DFT results

Formula, Symmetry, Functional, Result
Mn3AgAs, P-4m2, r²SCAN+SOC, "density of states within about 0.4 eV of the Fermi level 0.601 states/eV per atom; largest spin moment on one atom 3.895 μB; largest orbital moment on one atom, in size 0.007 μB"
Ca2MgTeO6, C2/m, SevenNet-0+D3(BJ) (machine-learned potential), elastic Debye temperature 537.8 K